- amorphous Al2O3 with 7.2 OH per nm², reaction O-H* + SnCl4 → O-SnCl3* + HCl, 1.11 nm² cell, gas at 10 Pa: transition-state theory on r²SCAN+rVV10 (remark: this method missed its lab check on sticking probabilities; one patch of a glass that a learned potential made; other bonds change too; the products lie above the transition state; the slab has a lower form) k_B T² d ln k/dT for the reaction from the adsorbed state at 250 °C 0.47 eV, log10 of the prefactor of the reaction from the adsorbed state in s⁻¹ at 250 °C 11.5, log10 of the rate constant from the adsorbed state in s⁻¹ at 250 °C 7.0, log10 of the reaction probability at 250 °C 0.0
- a-Si3N4 with 4.3 NH2/nm² and 4.3 NH/nm², reaction N-H* + MoF6 → N-MoF5* + HF, 1.16 nm² supercell, gas pressure 10 Pa: transition-state theory on optB88-vdW//r²SCAN+rVV10 (remark: r2SCAN+rVV10 missed its lab check on sticking probabilities; a lower path may exist; its edge-sharing tetrahedra may be unusually reactive; one patch of a glass that a learned potential made; the slab has a lower form) k_B T² d ln k/dT for the reaction from the adsorbed state at 250 °C 0.52 eV, log10 of the rate constant from the adsorbed state in s⁻¹ at 250 °C 7.1, base-10 logarithm of the reverse rate coefficient in s⁻¹ at 250 °C 9.0, log10 of the reaction probability at 250 °C -0.9